Simulation summary

Q: What does harmonic transition-state theory on optB88-vdW//rev-vdW-DF2 give for the reaction cyclo[C(CHC)CHCHCHCH]* → CHCHCHCHCCHC* on Ni(111) (remark: the same calculation in rev-vdW-DF2 missed its lab check on barriers)?
A: The log10 of the forward rate constant in s⁻¹ (200 °C) is 3.7, the log10 of the forward rate constant in s⁻¹ (300 °C) is 5.3, the log10 of the forward rate constant in s⁻¹ (400 °C) is 6.5 and the log10 of the backward rate constant in s⁻¹ (300 °C) is 10.8.

Q: What does harmonic transition-state theory on r2SCAN+rVV10//rev-vdW-DF2 give for Ir(CH2CCH2)(a) → Ir(a) + CH2CCH2(a) on the Si-terminated IrSi(011) slab (bulk axes b < a < c) (remark: the same calculation in rev-vdW-DF2 missed its lab check on barriers; DFT didn't follow the whole path)?
A: The log10 of the forward rate constant in s⁻¹ (200 °C) is 1.7, the log10 of the forward rate constant in s⁻¹ (300 °C) is 3.7, the log10 of the forward rate constant in s⁻¹ (400 °C) is 5.0 and the log10 of the backward rate constant in s⁻¹ (300 °C, per site at unit coverages) is 8.3.

Task: estimate the harmonic transition-state theory on optB88-vdW//rev-vdW-DF2 result for the reaction CH3CCHN(CH3)CH3* → CH3CCN(CH3)CH3* + H* on Al/Ni-terminated NiAl(110) (remark: the same calculation in rev-vdW-DF2 missed its lab check on barriers).
Answer: log10 of the forward rate constant in s⁻¹ (200 °C) 6.4, log10 of the forward rate constant in s⁻¹ (300 °C) 7.6, log10 of the forward rate constant in s⁻¹ (400 °C) 8.5 and log10 of the backward rate constant in s⁻¹ (300 °C, per site at unit coverages) 6.7

Task: estimate the harmonic transition-state theory on RPBE//rev-vdW-DF2 result for the reaction SiCH3* + H* → CH4* + Si* on Si-terminated tetragonal MoSi2(112) precovered with 14.5 O per nm² (slab area 1.24 × 10⁻¹⁴ cm² per cell) (remark: the surface itself rearranges; the layer rearranges into a higher form than its reference, and a lower one may exist; the layer has a lower arrangement that the search missed; may include a further rebuilding of the surface; a lower minimum lies just before the saddle).
Answer: log10 of the forward rate constant in s⁻¹ (200 °C, per site at unit coverages) -4.1, log10 of the forward rate constant in s⁻¹ (300 °C, per site at unit coverages) -1.0 and log10 of the forward rate constant in s⁻¹ (400 °C, per site at unit coverages) 1.2

Q: What does harmonic transition-state theory on RPBE//rev-vdW-DF2 give for the CHC(C)C* fragmentation step giving CCC* + CH* on an Ru(10-15) slab?
A: The log10 of the forward rate constant in s⁻¹ (200 °C) is 7.2, the log10 of the forward rate constant in s⁻¹ (300 °C) is 8.3, the log10 of the forward rate constant in s⁻¹ (400 °C) is 9.0 and the log10 of the backward rate constant in s⁻¹ (300 °C, per site at unit coverages) is 0.6.

Q: What does harmonic transition-state theory on RPBE//rev-vdW-DF2 give for the reaction Ir(EtCp)(CO)* → Ir(EtCp)* + CO* on Ir(111)?
A: The log10 of the forward rate constant in s⁻¹ (200 °C) is 12.2, the log10 of the forward rate constant in s⁻¹ (300 °C) is 12.3, the log10 of the forward rate constant in s⁻¹ (400 °C) is 12.3 and the log10 of the backward rate constant in s⁻¹ (300 °C, per site at unit coverages) is 7.3.

Task: estimate the harmonic transition-state theory on RPBE//rev-vdW-DF2 result for the reaction AlH2Cl* → AlH2* + Cl* on Al-terminated Al3Ti(110).
Answer: log10 of the forward rate constant in s⁻¹ (200 °C) 8.9, log10 of the forward rate constant in s⁻¹ (300 °C) 9.6, log10 of the forward rate constant in s⁻¹ (400 °C) 10.1, log10 of the backward rate constant in s⁻¹ (300 °C, per site at unit coverages) 12.0 and log10 of the reaction probability per collision from the gas (300 °C) 0.0

Q: What does harmonic transition-state theory on optB88-vdW//rev-vdW-DF2 give for the reaction SiFI3* → SiFI2* + I* on Si-terminated NiSi2(111) (remark: the same calculation in rev-vdW-DF2 missed its lab check on barriers; the saddle is mainly another motion than the bond's breaking)?
A: The log10 of the forward rate constant in s⁻¹ (200 °C) is 10.3, the log10 of the forward rate constant in s⁻¹ (300 °C) is 10.7, the log10 of the forward rate constant in s⁻¹ (400 °C) is 11.0, the log10 of the backward rate constant in s⁻¹ (300 °C, per site at unit coverages) is 0.4 and the log10 of the reaction probability per collision from the gas (300 °C) is -0.3.